DFT results

r2SCAN run on InGaZnO4 in a low-density amorphous state at 5.53 g/cm³, O atom (bonded to 2 In and 1 Zn; to 1 In, 1 Ga and 1 Zn without the defect; 1.57 Å from the defect) at an O vacancy (charge +2; the missing O was bonded to 3 In and 1 Ga; nearest metals In at 1.7 Å, Ga at 2.5 Å, In at 2.5 Å, In at 2.6 Å and Zn at 3.0 Å) (remark: not checked against measurements; a learned potential made the glass; includes a lasting rearrangement of the glass; without the cell's charged background, about 0.2 eV higher per unit of positive charge; with the core hole its sign may differ) finished: O 1s binding energy shift in the initial-state approximation, relative to the O mean in the pristine film = -0.48 eV, ΔE_B(O 1s, initial state) with respect to the same site in the defect-free cell = -0.04 eV